First-principles data

Calculations on Sc substituting for Si paired with vanadium substituting for Si in 4H-carborundum (on the quasi-cubic site of Si and the quasi-cubic site of Si, net spin 1 μB at charge -1 and 2 μB at charge -2) with DD-r2SCAN (remark: the pair isn't bound at some charges) yield a configuration coordinate displacement ΔQ for the -1/-2 transition of 0.73 amu^½ Å and a max. atomic displacement, -1/-2 of 0.12 angstrom.

Calculations on the Zr self-interstitial (Zr(i)) in baddeleyite (zirconium oxide) (net spin 0 μB at charge 0 and 1 μB at charge -1, in a metastable form at charge 0) with r2SCAN meta-GGA yield a configuration coordinate displacement ΔQ for the 0/-1 transition of 7.10 amu^½ Å and a max. atomic displacement, 0/-1 of 0.63 angstrom.

Calculations on Si substituting for As paired with the As vacancy (Si(As)–V(As)) in GaAs (gallium(III) arsenide) (net spin 0 μB at charge 0 and 1 μB at charge -1) with r2SCAN meta-GGA (remark: one charge is never the lowest (negative U)) yield a configuration coordinate displacement ΔQ for the 0/-1 transition of 5.42 amu^½ Å and a max. atomic displacement, 0/-1 of 0.59 angstrom.

Calculations on S on O's site next to interstitial Li in α-quartz SiO2 (space group P3221) (net spin 1 μB at charge 0 and 0 μB at charge -1) with HISS (remark: one charge is never the lowest (negative U)) yield a configuration coordinate displacement ΔQ for the 0/-1 transition of 5.79 amu^½ Å and a max. atomic displacement, 0/-1 of 0.44 angstrom.

Calculations on interstitial O near the interface of Si2N2O on Si(001) (4.4 Å into the amorphous Si2N2O from interface 1, bonded to 2 Si at charge 0, bonded to 3 Si at charge -2) with HSE06 hybrid DFT (remark: one site in one model; one charge is only metastable; includes a wider rearrangement of the stack; not converged with the cell's size; this method missed its lab check; includes rebonding) yield a configuration coordinate displacement ΔQ for the 0/-2 transition of 14.4 amu^½ Å.

With r2SCAN meta-GGA, we obtain for W substituting for In paired with the O self-interstitial (W(In)–O(i)) in InGaZnO4 (indium gallium zinc oxide) (space group P2/m, monoclinic) (with its cations ordered, on the In site with 6 O neighbours at a mean 2.19 Å, net spin 0 μB at charge +1 and 1 μB at charge 0, in a metastable form at charge +1) (remark: one charge would lose its carrier to a band) a configuration coordinate displacement ΔQ for the +1/0 transition of 2.18 amu^½ Å and a max. atomic displacement, +1/0 of 0.12 angstrom.

With HSE06 hybrid DFT, we obtain for interstitial O near the interface of amorphous Al2O3 on bixbyite In2O3(001) (2.7 Å into the amorphous Al2O3 from interface 2, bonded to 1 Al + 1 In + 1 O at charge +2, bonded to 2 Al + 2 In at charge -2) (remark: one site in one model; one charge is only metastable; the defect moves or rebonds away from this site; not converged with the cell's size; its depth differs with its charge; this method missed its lab check; includes rebonding) a configuration coordinate displacement ΔQ for the 0/-1 transition of 9.8 amu^½ Å.

Calculations on Ta substituting for Cd (Ta(Cd)) in CdTe (cadmium(II) telluride) (net spin 0 μB at charge +3 and 1 μB at charge +2) with HSE06 hybrid DFT yield a configuration coordinate displacement ΔQ for the +3/+2 transition of 3.67 amu^½ Å and a max. atomic displacement, +3/+2 of 0.09 angstrom.